Computed values

r2SCAN with spin–orbit coupling gives Ge4SiS6 [Cc] a ni at 900 K of 7.8e+15 cm^-3. r2SCAN with spin–orbit coupling gives AgScHfS4 [Imma] (remark: The undoped crystal's own electrons and holes change the coefficient by 10 μV/K or more up to 10¹⁸ per cm³ at 900 K, and the second set's often at heavier doping and lower temperature too. Those values hang on the gap, and on giving electrons and holes the same relaxation time. r2SCAN usually makes a gap too narrow. HSE06 gives these bands a gap of 1.55 eV) a ni at 600 K of 3.7e+15 cm^-3 and a ni at 900 K of 2.1e+17 cm^-3. HSE06 gives Tb3WB7 [Cmcm] a ni at 300 K of 1.7e+20 cm^-3, a ni at 600 K of 3.2e+20 cm^-3 and a ni at 900 K of 5.4e+20 cm^-3. r2SCAN with spin–orbit coupling gives LaBi5O9 [Cm] a ni at 900 K of 2e+16 cm^-3. r2SCAN with spin–orbit coupling predicts that Ba3Ga2Sb4 [C2/m] (remark: The undoped crystal's own electrons and holes change the coefficient by 10 μV/K or more up to 10²⁰ per cm³ at 300 K, up to 10²¹ at 600 K and up to 10²¹ at 900 K, and the second set's often at heavier doping and lower temperature too. Those values, of which some even have their sign reversed, hang on the overlap, and on giving electrons and holes the same relaxation time. r2SCAN can close a real gap. HSE06 gives these bands no gap) has a ni at 300 K of 1.8e+20 cm^-3, a ni at 600 K of 2.3e+20 cm^-3 and a ni at 900 K of 3.2e+20 cm^-3. HSE06 with spin–orbit coupling gives Na2AuAs [Cmcm] a ni at 600 K of 6.9e+16 cm^-3 and a ni at 900 K of 1.3e+18 cm^-3. HSE06 with spin–orbit coupling gives CuP2 [P21/c] a ni at 900 K of 1.6e+16 cm^-3. HSE06 with spin–orbit coupling gives In2Te2Se [I41md] a ni at 900 K of 1.2e+15 cm^-3. r2SCAN with spin–orbit coupling gives ZnIr2Se4 [Fd-3m] (remark: The undoped crystal's own electrons and holes change the coefficient by 10 μV/K or more up to 10¹⁸ per cm³ at 600 K and up to 10¹⁹ at 900 K, and the second set's often at heavier doping and lower temperature too. Those values, of which some even have their sign reversed, hang on the gap, and on giving electrons and holes the same relaxation time. r2SCAN usually makes a gap too narrow. HSE06 gives these bands a gap of 1.59 eV) a ni at 600 K of 5.3e+16 cm^-3 and a ni at 900 K of 1.8e+18 cm^-3. HSE06 with spin–orbit coupling gives CuCo4GaS8 [F-43m] a ni at 900 K of 2.8e+16 cm^-3. r2SCAN with spin–orbit coupling gives WMoS4 [P-6m2] (remark: The undoped crystal's own electrons and holes change the coefficient by 10 μV/K or more up to 10¹⁸ per cm³ at 900 K, and the second set's often at heavier doping and lower temperature too. Those values hang on the gap, and on giving electrons and holes the same relaxation time. r2SCAN usually makes a gap too narrow. HSE06 gives these bands a gap of 1.34 eV) a ni at 600 K of 8.1e+15 cm^-3 and a ni at 900 K of 3.7e+17 cm^-3. HSE06 with spin–orbit coupling predicts that CdTe [P6422] has a ni at 600 K of 3.7e+15 cm^-3 and a ni at 900 K of 9.9e+16 cm^-3. HSE06 with spin–orbit coupling gives Ag6TeO6 [R-3] a ni at 900 K of 1.3e+17 cm^-3. HSE06 with spin–orbit coupling predicts that Ag2TeSe2S [Cc] has a ni at 600 K of 5.5e+14 cm^-3 and a ni at 900 K of 7.8e+16 cm^-3. r2SCAN with spin–orbit coupling predicts that AgSnSbS4 [Imma] (remark: The undoped crystal's own electrons and holes change the coefficient by 10 μV/K or more up to 10²⁰ per cm³ at 300 K, up to 10²⁰ at 600 K and up to 10²¹ at 900 K, and the second set's often at heavier doping and lower temperature too. Those values, of which some even have their sign reversed, hang on the gap, and on giving electrons and holes the same relaxation time. r2SCAN usually makes a gap too narrow. HSE06 gives these bands a gap of 0.43 eV) has a ni at 300 K of 8.5e+18 cm^-3, a ni at 600 K of 4.1e+19 cm^-3 and a ni at 900 K of 9.9e+19 cm^-3. HSE06 with spin–orbit coupling gives antiperovskite Rb3AuO a ni at 600 K of 2.8e+16 cm^-3 and a ni at 900 K of 1.1e+18 cm^-3. r2SCAN with spin–orbit coupling gives InS [R3m] a ni at 900 K of 1.3e+16 cm^-3. r2SCAN with spin–orbit coupling gives Lu2MgGe2 [P4/mbm] (remark: The undoped crystal's own electrons and holes change the coefficient by 10 μV/K or more up to 10²¹ per cm³ at 300 K, up to 10²¹ at 600 K and up to 10²¹ at 900 K, and the second set's often at heavier doping and lower temperature too. Those values hang on the overlap, and on giving electrons and holes the same relaxation time. r2SCAN can close a real gap. HSE06 gives these bands no gap) a ni at 300 K of 1.1e+21 cm^-3, a ni at 600 K of 1.2e+21 cm^-3 and a ni at 900 K of 1.2e+21 cm^-3. r2SCAN with spin–orbit coupling predicts that La2BiCuS5 [Pnma] (remark: The undoped crystal's own electrons and holes change the coefficient by 10 μV/K or more up to 10¹⁸ per cm³ at 900 K, and the second set's often at heavier doping and lower temperature too. Those values hang on the gap, and on giving electrons and holes the same relaxation time. r2SCAN usually makes a gap too narrow. HSE06 gives these bands a gap of 1.56 eV) has a ni at 600 K of 4.9e+15 cm^-3 and a ni at 900 K of 3.6e+17 cm^-3. HSE06 with spin–orbit coupling gives IrSbSe [Pca21] a ni at 900 K of 1e+16 cm^-3. r2SCAN with spin–orbit coupling predicts that CuInZrSe2S [Cmcm] (remark: The undoped crystal's own electrons and holes change the coefficient by 10 μV/K or more up to 10¹⁸ per cm³ at 600 K and up to 10¹⁹ at 900 K, and the second set's often at heavier doping and lower temperature too. Those values hang on the gap, and on giving electrons and holes the same relaxation time. r2SCAN usually makes a gap too narrow. HSE06 gives these bands a gap of 0.79 eV) has a ni at 300 K of 2.7e+15 cm^-3, a ni at 600 K of 7.8e+17 cm^-3 and a ni at 900 K of 7.9e+18 cm^-3. HSE06 with spin–orbit coupling predicts that In2GeS4 [C2/m] has a ni at 600 K of 1.1e+15 cm^-3 and a ni at 900 K of 9.5e+16 cm^-3. r2SCAN with spin–orbit coupling gives Cu2CdGeSe3S [Cm] (remark: The undoped crystal's own electrons and holes change the coefficient by 10 μV/K or more up to 10¹⁹ per cm³ at 600 K and up to 10²⁰ at 900 K, and the second set's often at heavier doping and lower temperature too. Those values, of which some even have their sign reversed, hang on the gap, and on giving electrons and holes the same relaxation time. r2SCAN usually makes a gap too narrow. HSE06 gives these bands a gap of 0.97 eV) a ni at 300 K of 1.6e+16 cm^-3, a ni at 600 K of 9e+17 cm^-3 and a ni at 900 K of 5e+18 cm^-3. r2SCAN with spin–orbit coupling predicts that BaAs3 [C2/m] (remark: The undoped crystal's own electrons and holes change the coefficient by 10 μV/K or more up to 10²⁰ per cm³ at 300 K, up to 10²⁰ at 600 K and up to 10²⁰ at 900 K, and the second set's often at heavier doping and lower temperature too. Those values, of which some even have their sign reversed, hang on the overlap, and on giving electrons and holes the same relaxation time. r2SCAN can close a real gap) has a ni at 300 K of 6.7e+19 cm^-3, a ni at 600 K of 9.3e+19 cm^-3 and a ni at 900 K of 1.3e+20 cm^-3.